DFT results

Calculations on a substitutional Ru impurity at the Ga site (RuGa) in CuAu-type InGaAs₂ (+1 charge state, (001) monolayer superlattice of In and Ga planes approximating the largely random alloy) with DFT-r2SCAN (remark: such values missed their lab check, which had only other elements; one k-point can split like atoms by about 0.3 eV) yield an initial-state Ga 2p core-level shift ΔEB with respect to the perfect crystal for the atom at 4.1 Å from the defect centre of 0.19 eV, a mean initial-state In 3d binding energy shift of 2 atoms at 4.1 Å from the defect centre, relative to the pristine crystal of 0.21 eV, a mean initial-state Ga 2p binding energy shift of 3 atoms at 4.2 Å from the defect centre, relative to the pristine crystal of 0.18 eV and a mean initial-state In 3d binding energy shift of 6 atoms at 4.2 Å from the defect centre, relative to the pristine crystal of 0.20 eV.
With DFT-r2SCAN, we obtain for a defect pair of a substitutional Mg impurity at the Ga site and a substitutional S impurity at the P site (MgGa–SP) in gallium phosphide (GaP) (in the q = 0 charge state) (remark: such values missed their lab check, which had only other elements; one k-point can split like atoms by about 0.3 eV) a mean initial-state Ga 2p binding energy shift of 3 atoms at 3.0 Å from the defect centre, relative to the pristine crystal of 0.50 eV, a mean initial-state P 2p binding energy shift of 3 atoms at 3.1 Å from the defect centre, relative to the pristine crystal of -0.64 eV, a mean initial-state P 2p binding energy shift of 5 atoms at 4.0 Å from the defect centre, relative to the pristine crystal of 0.10 eV, a mean initial-state P 2p binding energy shift of 3 atoms at 4.8 Å from the defect centre, relative to the pristine crystal of 0.12 eV and a mean initial-state Ga 2p binding energy shift of 2 atoms at 5.0 Å from the defect centre, relative to the pristine crystal of -0.13 eV.
With DFT-r2SCAN, we obtain for a defect pair of a substitutional Ca impurity at the Ga site and a substitutional Ti impurity at the Ga site (CaGa–TiGa) in beta-Ga₂O₃ in C2/m, #12 (0 charge state, on the gallium site with 6 oxygen neighbors between 1.94 and 2.07 Å) (remark: such values missed their lab check, which had only other elements) a Ga 2p binding energy shift from the defect-free crystal in the initial-state approximation, for one atom 4.1 Å from the defect centre (lower value of 2 site types at this distance) of -0.13 eV, a Ga 2p BE shift vs. defect-free bulk in the initial-state approximation (single atom 4.1 Å from the defect centre, higher-valued of 2 environments at this distance) of 0.07 eV, a Ga 2p binding energy shift from the defect-free crystal in the initial-state approximation, for one atom 4.6 Å from the defect centre (lower value of 2 site types at this distance) of -0.25 eV and a Ga 2p BE shift vs. defect-free bulk in the initial-state approximation (single atom 4.6 Å from the defect centre, higher-valued of 2 environments at this distance) of 0.11 eV.